Ag3Ru2Sb(SO4)6 (space group C2) by r²SCAN+U -> heat of formation -1.27 eV per atom
BaRu2Ga9 (space group P6/mmm) by r2SCAN -> heat of formation -0.39 eV per atom
Bi8Mo7Se14S12 (space group R3) by r²SCAN+rVV10 -> heat of formation -0.69 eV per atom
K4IrCuSn9 (space group Fmm2) by r²SCAN+rVV10 -> heat of formation -0.19 eV per atom
RhAl2 (space group I4/mmm) by PBEsol -> heat of formation -0.78 eV per atom
LiTi2N3 (space group Fddd) by r2SCAN -> heat of formation -1.60 eV per atom
Ba2PtGaO2 (space group P4/nmm) by r2SCAN -> heat of formation -2.06 eV per atom
KY3Si4 (space group Pmmn) by r2SCAN -> heat of formation -0.67 eV per atom
ThSb3N (space group P21/m) by r²SCAN+rVV10 -> heat of formation -0.86 eV per atom
CoPt3Al4 (space group Im-3m) by r2SCAN -> heat of formation -0.89 eV per atom
SrNb2O4 (space group Pbcm) by r2SCAN -> heat of formation -2.87 eV per atom
Ba6Ti5OS15 (space group C2221) by r2SCAN -> heat of formation -2.10 eV per atom